Computed values

According to HSE06, interstitial hydrogen near the interfaces of SiO$_{2}$ with the two polar faces of GaN (5.0 Å into the GaN from interface 1, the Ga face, (0001), of GaN against SiO2, bonded to 1 N at charge +1, bonded to 3 Ga at charge -1) (remark: one site in one model; a metastable level; this method missed its lab check) has a Fermi level position above the GaN VBM where the stable charge state changes between 0 and -1 of 1.91 eV, an E$_{C}$ − E$_{t}$ (0/-1, GaN) of 1.30 eV, a (0/-1) charge transition level above the a-SiO$_{2}$ VBM of 2.93 eV and a (0/-1) charge transition level below the CBM of amorphous SiO$_{2}$ of 4.54 eV.